Calculated properties

According to r²SCAN, Nb2WGe2Si4 in #12 (+1% uniaxial strain along [001]) has a DOS within ~0.2 eV of EF of 0.258 states/eV per atom, a ΔE vs. the undeformed cell of 1.741 meV per atom and a uniaxial stress (tension positive) of 3.728 GPa.
At the LDA level, rock-salt NaCl in Fm-3m (+2.25% biaxial strain in the (110) plane) shows an effective mass of electrons of 0.37 mₑ.
At the SevenNet-0 (machine-learned potential) level, TaY2As3O in #71 shows an isotropic shear modulus μ (Hill approximation) of 29.12 GPa, a Young's modulus E in the Hill approximation of 79.07 GPa, a Poisson's ratio (Voigt–Reuss–Hill average) of 0.358, a vL (polycrystal) of 4.477 km s⁻¹, an aggregate shear-wave velocity VS of 2.107 km s⁻¹ and an elastic Debye temperature θD of 253.2 K.
According to GGA-PBEsol, InLa2Te in #166 has a stiffness matrix element C13 of 47.18 GPa, a stiffness matrix element C33 of 74.89 GPa, a stiffness matrix element C44 of 45.24 GPa, a Poisson's ratio (Voigt–Reuss–Hill average) of 0.323, a vL (polycrystal) of 3.509 km s⁻¹ and an aggregate shear-wave velocity VS of 1.794 km s⁻¹.